bare TiN(100), reaction SiH3(NSi2H6) → SiH2(NSi2H6)* + H* at a full inhibitor layer of aniline (bound by aniline → C6H6N* + ½ H2; 4.5 per nm²), 1.78 nm² cell, gas at 10 Pa by transition-state theory on optB88-vdW//r2SCAN+rVV10 (remark: not checked against measurements; with estimated vibrations) -> log k$_b$ (base 10, backward reaction, s⁻¹) at 250 °C 13.0, lg of the reactive collision probability at the surface at 250 °C -22.0
clean tungsten (110) surface, reaction CH3O3S* → CH3O2S* + O* at a full inhibitor layer of methanesulfonic acid (bound by MeSO3H → CH3SO3* + ½ H2; 6.1 per nm²), supercell area of 1.48 nm² by transition-state theory on r2SCAN+rVV10 (remark: this method missed its lab check on layers' densities and losses; the products may lie far above their lowest places; with estimated vibrations) -> log k$_b$ (base 10, backward reaction, s⁻¹) at 250 °C -10.8
clean copper (111) surface, reaction Al(iBu)3 → C12H26Al* + H* (by C-H scission; Al(iBu)3 = triisobutylaluminium) at a full inhibitor layer of aniline (bound by aniline → C6H6N* + ½ H2; 5.4 per nm²), supercell area 1.48 nm², p$_{gas}$ = 10 Pa by transition-state theory on r2SCAN+rVV10 (remark: not checked against measurements; a surface atom is drawn up, over an unknown barrier; an unconfirmed saddle; other bonds change too; with estimated vibrations) -> log k$_b$ (base 10, backward reaction, s⁻¹) at 250 °C 6.1
clean ruthenium (0001) surface, reaction PC4H11O3* + PC4H10O3* → P2C8H19O5* + H2O* at a full inhibitor layer of butylphosphonic acid (bound by BuPO3H2 → PC4H10O3* + ½ H2; 5.7 per nm²), supercell area of 1.57 nm² by transition-state theory on rev-vdW-DF2//r2SCAN+rVV10 (remark: r2SCAN+rVV10 missed its lab check on layers' densities and losses; a lower path may exist; other bonds change too; the products may lie far above their lowest places; with estimated vibrations) -> log k$_b$ (base 10, backward reaction, s⁻¹) at 250 °C 6.8
amorphous HfO$_2$ with a surface F density of 6.7 nm⁻², reaction [C2H6N]* + MoCl5 → Cl* + [C2H6N]MoCl4 at a full inhibitor layer of (dimethylamino)trimethylsilane (bound by SiMe3(NMe2) + F* → C2H6N* + SiC3H9F; 2.5 per nm²), supercell area 1.19 nm², p$_{gas}$ = 10 Pa by transition-state theory on HSE06-D3(BJ)//r2SCAN+rVV10 (remark: not checked against measurements; an unconfirmed saddle; in the adsorbed product the ligand only bridges to the surface; one patch of a glass that a learned potential made; other bonds change too; the slab has a lower form; with estimated vibrations) -> log k$_b$ (base 10, backward reaction, s⁻¹) at 400 °C 4.5